crystal  space group  system  functional  remark  result
SiO adsorbed on Mo(110) with an O precoverage of 10.7 nm⁻²  -  surface cell area 1.12 nm²  rev-vdW-DF2  the layer has a lower arrangement that the search missed  net QTAIM charge on the adsorbate -0.58 e; Δφ on adsorption 0.04 eV; wavenumber of the stiffest harmonic adsorbate mode 611 cm⁻¹
amorphous HfO2 with 6.7 OH per nm²  -  reaction OH* + ethanedithiol → C2H5S2* + H2O (ethanedithiol = 1,2-ethanedithiol), 1.19 nm² cell  HSE06-D3(BJ)//r2SCAN+rVV10  not checked against measurements; one patch of a glass that a learned potential made; the product isn't quite the equation's  final-state energy with products adsorbed, relative to reactants at infinite separation -0.84 eV; reaction energy between isolated reactants and isolated products -0.46 eV
O-site F dopant in amorphous InGaZnO (In/Ga/Zn = 2/1/3)  -  mean across sites, E_F at CBM, reservoirs ½F2 and ½O2  hybrid DFT (HSE06)  a learned potential made the glass; not checked against measurements; some of its traps are shallow in r2SCAN, and may ionise in a larger cell  defect formation energy, q = -1 0.72 eV
HfCp(NMe2)3 adsorbed on Si(100)-(2×1), with one F on each dimer atom  -  intact molecule, surface coverage 0.85 nm^-2  r2SCAN+rVV10  partly dissociated, with a bond stretched by over 18%; at best metastable, as a reacted form is lower in r2SCAN+rVV10  closest bonding distance of adsorbate Hf to surface F 2.28 Å; closest bonding distance of adsorbate N to surface Si 1.85 Å; largest Hf-N bond length change, adsorbed minus free molecule 0.401 Å; largest Hf-C bond length change, adsorbed minus free molecule -0.071 Å; largest C-N bond length change, adsorbed minus free molecule 0.043 Å
gaseous Ir(CNMe)  -  name: (methyl isocyanide)iridium  binary-encounter-Bethe (BEB) theory on Hartree-Fock orbitals with an ωB97M-V threshold  not checked against measurements; Hartree-Fock's electronic state may differ from DFT's  maximum total electron ionization cross section σ_max 13.1 Å²; electron energy E_max at peak ionization cross section 71 eV
initial complex formed between RhCl(PF3) and SiH2Cl2 in the gas phase before the oxidative-addition step that yields RhH(SiHCl2)Cl(PF3)  -  spin multiplicity 3  ωB97X-D3(BJ)  -  silicon–hydrogen distance for the bond that the reaction cleaves 1.46 Å; Si–H Mayer BO (bond cleaved in the reaction) 0.96; r_Rh–Si (bond formed during the reaction) 3.20 Å; Mayer bond order for the rhodium–silicon bond established in the course of the reaction 0.04; r_Rh–H (bond formed during the reaction) 3.71 Å; Mayer bond order for the rhodium–hydrogen bond established in the course of the reaction 0.00
monoclinic P21/c ZrO2 with 6.25% cation-site Mg doping and 3.12% of O sites vacant for charge compensation  -  zero stress, one Zr30Mg2O62 special quasirandom structure (SQS)  r2SCAN+rVV10  -  mean Z* of Mg 2.25 e; mean Z* of Zr 5.22 e; mean Z* of O -2.60 e
polar orthorhombic (Pca2_1) ZrO2, Al on 6.25% of cation sites, compensating O vacancies on 1.56% of O sites, uncompensated O vacancies on 3.12% of O sites  -  fully relaxed, one Zr30Al2O61 SQS, uniform shift-across (SA) switching path through Pbcm, O passing through the cation planes  r2SCAN+rVV10  -  mean anion displacement relative to the cations 0.764 Å; Z* of an anion averaged over its travel -2.03 e
S + I system (two neutral atoms in free space)  -  state: lowest found, energy reference: free atoms  scalar-relativistic CCSD(T)  not checked against measurements  energy relative to the separated atoms at R = 1 Å 154.6 eV; energy relative to the separated atoms at R = 1.1 Å 105.9 eV; energy relative to the separated atoms at R = 1.2 Å 71.98 eV; energy relative to the separated atoms at R = 1.3 Å 47.91 eV; energy relative to the separated atoms at R = 1.4 Å 30.94 eV; energy relative to the separated atoms at R = 1.5 Å 19.23 eV
heavily doped InGaZnO4 (R3m) in which 1.4×10²¹ silicon atoms per cm³ replace 11.1% of the gallium atoms  -  ordered uncharged dopants in a crystal with separate gallium and zinc layers, r2SCAN-optimized lattice of the undoped material, spin-orbit effects ignored  HSE06 on r2SCAN geometries  this method missed its lab check  theoretical shift in bandgap energy from the undoped to the doped crystal (host-like band edges) -0.131 eV
reaction cyclo[C(CHC)CHCHCHCH]* → CHCHCHC(CH)CHC* on Ru(0001) precovered with 3.9 O per nm²  -  surface cell area 1.02 nm²  r2SCAN+rVV10//rev-vdW-DF2  the same calculation in rev-vdW-DF2 missed its lab check on clean surfaces' barriers; the layer rearranges into a higher form than its reference, and a lower one may exist  transition-state energy relative to the adsorbed reactant 1.17 eV; reverse activation barrier from the adsorbed product 0.52 eV
wurtzite GaN with Y on 33.3% of the cation sites  -  (0001) film at -1% biaxial strain, one quasi-random Ga32Y16N48 cell, uniform polarization reversal through the layered hexagonal structure  r2SCAN+rVV10  -  transition-state volume per cation 26.17 Å^3; ratio of lattice constants c/a at the transition state 1.588; theoretical band gap (at the transition state) 1.88 eV
ferroelectric lithium metatantalate  -  Al substitutional on Ta  DFT (r2SCAN)  this charge state isn't settled  Al local moment for q = +3 (PAW sphere) 0.00 μ_B; Al local moment for q = +1 (PAW sphere) 0.00 μ_B
bixbyite indium sesquioxide  Ia-3  Zn substitutional on In, 24d site, 6-fold O coordination, mean distance 2.19 Å  hybrid DFT (HSE06)  -  d_min(Zn–O), q = +2 1.98 Å; Zn off-site displacement, q = +2 0.43 Å; d_min(Zn–O), q = +1 2.06 Å; Zn off-site displacement, q = +1 0.27 Å; d_min(Zn–O), q = -1 2.09 Å; Zn off-site displacement, q = -1 0.03 Å
4H-SiC  P63mc  interstitial W, with the pure elements as reservoirs  hybrid DFT (HSE06)  a lower state may be missing; a hybrid suits this metal reservoir poorly; not checked against measurements  E_f(q = 0, E_F = E_VBM) 9.99 eV
the aqueous equilibrium [CrO3(OH)]⁻ + HF ⇌ [CrO3F]⁻ + H2O  -  -  ωB97M-V/SMD//B3LYP-D4 with no outer waters  not checked against measurements, and ωB97M-V/SMD's mean absolute error on binding constants is 8.1 log units  log_10 K (25 °C) 5.5; standard free energy of reaction (ΔG°_r, 25 °C) -31.3 kJ/mol
Ni substituting for Al at the metastable form of the coincidence interface of NiAl(110) with N-terminated wurtzite AlN(000-1)  -  1 antisite/0.93 nm², 8:11 surface-cell match, twist angle 12.4°, strain in AlN of 3.7% and -2.7%  RPBE  not checked against measurements; an idealized interface, with no sites tried inside the AlN; the clean interface may be only metastable  min E_seg vs. substitutional solute in bulk NiAl (E_seg < 0: segregation favored) -0.49 eV
neutral Si–O bond hydrolysis in Si(OSiH3)2(OCH3)–OSiH3 (SiO2 cluster model) in water  -  +3 explicit H2O, pure H2O, associative  ωB97M-V/SMD//B3LYP-D4  this method missed its lab check  relative electronic energy of the pre-reactive complex (separated reactants set to zero) -29.9 kJ/mol; electronic energy of the first transition state (Si-O bond formation) relative to the separated reactants -2.7 kJ/mol; electronic energy change from the separated reactants to the first intermediate (adduct) -6.8 kJ/mol; relative electronic energy of TS2 (H transfer, separated reactants as zero) 22.1 kJ/mol; electronic energy of the second intermediate (adduct) relative to the isolated reactants 11.7 kJ/mol; ΔE_el of the H-transfer transition state TS3 vs. separated reactants 14.0 kJ/mol
SiH3(NiPr2) bound to hydroxylated monoclinic ZrO2(-111), areal density of bridging OH 4.5/nm²  -  intact molecule, surface coverage 0.75 nm^-2  rev-vdW-DF2//r2SCAN+rVV10  not checked against measurements; a bond of the surface opens  adsorption energy (negative if bound) -0.83 eV
the reaction SiCl2F* → SiCl2* + F* on Ru/Si-terminated CsCl-type RuSi(110)  -  -  RPBE//rev-vdW-DF2  -  transition-state energy relative to the adsorbed reactant 1.11 eV
zinc-blende aluminum monophosphide  F-43m  O interstitial defect, charge state q = 0  r2SCAN + T-matrix and Boltzmann transport  this method missed its lab check; may not be converged in the phonon mesh; rough, as an atom is too loosely held to be harmonic; its structure depends on the supercell's size  defect concentration for a 10% reduction in lattice thermal conductivity at 300 K 8.2e+18 cm^-3; defect concentration for a 50% reduction in lattice thermal conductivity at 300 K 1.4e+20 cm^-3
TiN  Fm-3m  dissolved Mo, rich limits set by the pure elements or spontaneous vacancies, ignoring other compounds  RPBE on r2SCAN geometries  not checked against measurements  equilibrium activation energy for diffusion by the interstitial mechanism, relative to its most stable site (Ti-rich limit) 9.12 eV; equilibrium activation energy for diffusion by the interstitial mechanism, relative to its most stable site (N-rich limit) 10.88 eV
Al-substituted Ga0.75Sc0.25N in the rocksalt structure (Al cation-site fraction 16.7%)  -  zero stress, one Ga28Sc12Al8N48 special quasirandom structure (SQS)  r2SCAN+rVV10  this method missed its lab check  relative energy (wurtzite phase = 0) 411.7 meV per formula unit
the reaction SiHF2* → SiF2* + H* on Ni/Si-terminated NiSi(111)  -  -  harmonic transition-state theory on optB88-vdW//rev-vdW-DF2  the same calculation in rev-vdW-DF2 missed its lab check on barriers  log10 of the forward rate constant in s⁻¹ at 200 °C 8.6; log10 of the forward rate constant in s⁻¹ at 300 °C 9.2; log10 of the forward rate constant in s⁻¹ at 400 °C 9.7; log10 of the reverse rate coefficient in s⁻¹ per surface site at 300 °C, for unit coverages of the reacting species 5.5
Na + Cu system (two neutral atoms in free space)  -  lowest-energy electronic state found  scalar-relativistic r2SCAN  -  HOMO energy at 0.15 Å -2.95 eV; HOMO energy at 0.2 Å -3.28 eV; HOMO energy at 0.25 Å -3.31 eV; HOMO energy at 0.3 Å -5.37 eV; HOMO energy at 0.35 Å -5.03 eV; HOMO energy at 0.4 Å -4.61 eV
orthorhombic Ga8Rh3Y3  Immm  r²SCAN geometry, a < b < c setting  r2SCAN+SOC + Boltzmann transport with a constant mean free path  not checked against measurements  transverse orbital magnetoresistance Δρ/ρ at Bλ = 100 T nm (averaged over three axes) 3.7 %; transverse orbital magnetoresistance Δρ/ρ at Bλ = 1000 T nm (averaged over three axes) 86 %; ordinary (orbital) longitudinal magnetoresistance averaged over three axes at a field–mean-free-path product of 100 T nm 1.7 %; ordinary (orbital) longitudinal magnetoresistance averaged over three axes at a field–mean-free-path product of 1000 T nm 26 %
loss of one H atom from adsorbed SiH2Cl to the Co/Si-terminated CoSi2(110) surface, leaving SiHCl* and H*  -  -  r2SCAN+rVV10//rev-vdW-DF2  not checked against measurements  energy change of the surface reaction, each species adsorbed on its own 0.01 eV
cubic Br3CsHg  Pm-3m  r²SCAN geometry  HSE06 + Boltzmann transport with a constant mean free path  the same calculation in r2SCAN missed its lab check; without dispersion, so weakly bound layers or chains may lie too far apart; its Fermi surface is small, so slight doping could change this greatly; the mean Hall coefficient's sign depends on the scattering that is assumed  weak-field ordinary Hall coefficient at 295 K 150 ×10⁻¹⁰ m³/C
hydroxylated α-Al2O3(0001) (15.3 bridging OH/nm²)  -  C atom (in C2F3O2; bonded to 3 F and C) of the adsorbed product of the step OH* + CF3COOH → O2CCF3* + H2O, adsorbed at an areal density of 0.73/nm²  HSE06 ΔSCF on r2SCAN+rVV10 geometries  its lab check passed, but had no case like this; the product may have lower forms  C 1s XPS peak position on a binding-energy scale zeroed at the adsorbate-free surface's vacuum level and calibrated with one measured line 297.09 eV
cubic scandium trialuminide  Pm-3m  solute W atoms, chemical potentials bounded by the elemental phases or spontaneous vacancy formation, competing compounds not considered  optB86b-vdW on r2SCAN geometries  the same calculation in r2SCAN missed its lab check  Al-rich equilibrium activation enthalpy of diffusion via V_Al, with its most stable site as the zero of energy 4.35 eV; Sc-rich equilibrium activation enthalpy of diffusion via V_Al, with its most stable site as the zero of energy 2.83 eV
wurtzite-structure GaN containing 16.7 at.% calcium and 16.7 at.% silicon relative to total cations  -  (0001) film, ε_xx = ε_yy = -2%, single SQS cell (Ga32Ca8Si8N48), single ferroelectric domain  DFT-PBEsol  not checked against measurements  elastic stiffness coefficient c11 (Voigt notation) 290 GPa; elastic stiffness coefficient c12 (Voigt notation) 138 GPa; elastic stiffness coefficient c13 (Voigt notation) 101 GPa; elastic stiffness coefficient c33 (Voigt notation) 301 GPa; elastic stiffness coefficient c44 (Voigt notation) 65 GPa
La on Ti's site in a stack of monoclinic HfO2(010) between TiN(001) electrodes with 3.7 more O per nm²  -  in the electrode's outer plane at interface 1, at a site bonded to 5 N + 1 O, 9.4×10¹³ per cm²  DFT-PBEsol  one site in one model  q_B(La), the net Bader charge 1.81 e